Ba2LaSbO6 in P4/mmm, tetragonal, on the lattice of Ba2TlSbO6
functional: HSE06
calculated band-gap energy: 0.00 eV

PuB2C in R-3m, +1.5% biaxial strain in the (10-10) plane
functional: PBEsol
magnetization M: 1.18 μB per atom

GaIn3P2Sb2 in Amm2
functional: r2SCAN
formation energy: -0.25 eV per atom

Ga2Al3B3As8 in P-6m2, hexagonal
functional: r2SCAN+D3(BJ)
formation energy: 0.36 eV per atom

Mg2Zn2S3Se in R3m, rhombohedral
functional: r2SCAN
effective mass of electrons: 0.22 mₑ

gallium tin oxide (GaSnO3) in P-31m, trigonal, on the lattice of AlSnO3
functional: r2SCAN
effective mass of electrons: 0.29 mₑ

magnesium tin selenide (MgSn4Se5) in R-3m, rhombohedral
functional: PET-OMat-S (machine-learned potential)
Voigt–Reuss–Hill shear modulus: 22.95 GPa
modulus of elasticity (Hill average): 59.60 GPa
single-crystal elastic constant C11: 73.78 GPa
single-crystal elastic constant C12: 29.72 GPa
single-crystal elastic constant C13: 40.96 GPa
single-crystal elastic constant C33: 73.83 GPa

strontium copper gold arsenide (Sr4CuAuAs2) in I4mm, tetragonal
functional: PBEsol
volume per atom: 26.6 A^3/atom

Mo-Co-Al compound MoCo4Al5 in P4/mmm, tetragonal, -3% biaxial strain in the (100) plane
functional: LAK
remark: doubtful: the average over energy may be far from the value at the Fermi level itself, and can even change the other way
density of states N(E) averaged over approximately E_F ± 0.2 eV: 0.527 states/eV per atom

LiIn2Te3I in Cm, monoclinic
functional: HSE06
density: 4.768 g/cc
average distance from each atom to its closest neighbor: 2.771 Å
lattice parameter a: 14.85 Å
b-axis length: 4.436 Å
lattice constant c: 7.979 Å
lattice angle β of the conventional cell: 98.67 °

Co-Ni-Pd compound Co6NiPd in Pm, monoclinic, Pm order with 67% unlike pairs
functional: HSE06
remark: doubtful: it includes the strain energy of another functional's geometry
total energy with respect to the Pmm2-ordered phase: -1.886 meV/atom

hafnium telluride (Hf2Te) in Cmcm, orthorhombic
functional: HSE03
calculated band-gap energy: 0.00 eV